RbSnTeCl (Pmn21) | derived from a search for surface states (r2SCAN) | surface band gap as a percentage of the bulk gap at the semi-local level 88 %